{"formula": "TaVO4 (tantalum vanadium oxide)", "sg": "P-421m", "xc": "r2SCAN+rVV10", "largest atomic magnetic moment [μ_B]": 1.49, "J_s [T]": 0.00, "E(lowest non-FM order) − E(FM) [meV per magnetic atom]": -3}
{"formula": "Zr5Co4 intermetallic", "sg": "I-43m", "xc": "DFT (r2SCAN)", "largest atomic magnetic moment [μ_B]": 1.53, "J_s [T]": 0.31, "Fermi-level spin polarization magnitude [%]": 44, "E(lowest non-FM order) − E(FM) [meV per magnetic atom]": 7}